Calculated properties

Formula	Space group	System	Method	Remark	Highest spin moment of any atom [Bohr magnetons]
FeCo₁₄Ge	P4/mmm	-	HSE	-	3.302
Al₆C₃N₂	R3̄m	substitutional bismuth on the aluminum site (next to 3 C), on 1 of 18 sublattice sites	PBE0	-	0.000
CrSbSe₃	Pnma	-	mBEEF	-	3.203
MgSiO₃ post-perovskite	Cmcm	substitutional titanium on the magnesium site, on 1 of 10 sublattice sites	HSE	doubtful: two programs disagree under PBEsol	1.422
Mg₂PbMnO₆	R3	-	PBEsol+U	-	2.815
VMo₂NbSe₈	P6̄m2	substitutional arsenic on the selenium site (site 4 of 4), on 1 of 24 sublattice sites	r²SCAN	-	1.135
Ti4Cu2O	Fd-3m	-	HSE	-	0.455
Eu2O2S	P-3m1	(11-20) surface, 7.7 Å film	HISS	doubtful: differences from other cells or methods may come from unequal k-meshes, smearings or other settings	5.933
elpasolite Rb₂NaNiF₆	-	-	r²SCAN	-	2.182
Mg₃Nb₂O₈	C2/m	substitutional fluorine on the oxygen site (next to 1 Nb), on 1 of 16 sublattice sites	HSE	doubtful: differences from other cells or methods may come from unequal k-meshes, smearings or other settings	0.454
SrCaLaFe₃O₉	P3m1	-	HSE	-	3.871
KNbO3	P4mm	Ru substituting for Nb, 1 in 8	r²SCAN	doubtful: differences from other cells or methods may come from unequal k-meshes, smearings or other settings	1.543
Sr₃HfFe₂O₉	P3̄m1	substitutional ruthenium on the iron site, on 1 of 6 sublattice sites	PBEsol+U	doubtful: the cells may differ in a second way, such as a distortion that only some of them made, so their differences needn't come from the stated change	3.920
MgCd₄Zn₃S₈	P3m1	substitutional antimony on the sulfur site (site 5 of 8), on 1 of 24 sublattice sites	r²SCAN	-	0.257
BaMnWO6	P312	-	GGA-PBEsol	-	2.522
CrGeO₄(110) surface	I4₁md	film thickness 8.8 Å	HSE	-	1.935
Sr₂FeAuO₆(112̄0) surface	R3̄	film thickness 5.6 Å	GGA-PBEsol	not the ground state	2.089
Fe₂Pt	-	(001) slab, approximately 11 Å thick, with Cu on the outermost Fe sites	LDA	-	2.805
Cs₂NaTiCl₆	-	(110) slab, approximately 11 Å thick, with I on the outermost Cl sites	SOGGA	-	1.054
LiH2AsOF6	Imma	neutral Li vacancy, 44-atom cell	DD-RSH-CAM	doubtful: differences from other cells or methods may come from unequal k-meshes, smearings or other settings	0.451
Sc2MnNiO6	P21/c	(010) surface, 5.3 Å film	HSE	not the ground state	2.635
Bi2S3O12	C2/c	Ti substituting for Bi, 1 in 4	BEEF-vdW	doubtful: differences from other cells or methods may come from unequal k-meshes, smearings or other settings	0.902
NaTl₂CrCl₆(101̄0) surface	P3̄m1	film thickness 6.0 Å	HSE12s	-	2.910
GdP₅(001) surface	P2₁/m	film thickness 10.4 Å	r²SCAN	-	7.062